Crystal	System	Method	Remark	Result
aqueous protolytic equilibrium [Al(H3SiO4)(H2O)5]²⁺ ⇄ [Al(H3SiO4)(OH)(H2O)4]⁺ + H⁺	ligand, in any protonation state: silicate	PBE0-D3(BJ)/SMD//B3LYP-D4 with no outer waters and a literature proton hydration energy	the same calculation in ωB97M-V/SMD missed its lab check; the method's mean absolute error on like measurements is 4.1 log units	pKa at 25 °C 1.9
bare Ru(0001) surface	C atom (in C14H16Ru; bonded to 3 H and C; one of 2 alike) of reacted Ru(EtCp)2 (split into C14H16Ru (on Ru) and 2 × H (on Ru)), coverage 0.99 × 10¹⁴ cm⁻²	RPBE ΔSCF on r2SCAN+rVV10 geometries	its lab check passed, but had no case like this; other products may be lower; the hole is probably overscreened in this small cell; a charge-transfer final state, so the main line may lie higher	core-level C 1s binding energy (from the Fermi level, calibrated to one measured line) 285.51 eV
vacancy-compensated Al-doped Pca2₁ Hf0.5Zr0.5O2, Al on 6.25% of cation sites and vacancies on 1.56% of O sites	(001) film with ε_xx = ε_yy = +2% in the film plane, one Hf15Zr15Al2O63 SQS supercell, homogeneous reversal via space group Pbcm, O atoms traversing the cation planes	r2SCAN+rVV10	-	volume per cation site (at the transition state) 33.19 Å³; calculated band gap (at the transition state) 3.62 eV
a-Al2O3/a-InGaZn4O7 stack	Al atom (bonded to 5 O at 1.79 to 2.07 Å; 2.0 Å from the defect's centre; 1.8 Å into the amorphous Al2O3 from the interface) at an O vacancy with added 2 H (charge +4; 0.1 Å into the amorphous InGaZn4O7 from the interface) in a stack	HSE06 ΔSCF	atoms' shifts narrowly missed their lab check; one small model of the interface; includes a wider rearrangement of the stack; the passivant doesn't stay bonded at the defect; the frozen core made Al's shifts 12% off in test molecules	core-level Al 2p binding-energy shift (relative to the same atom without the defect) 2.01 eV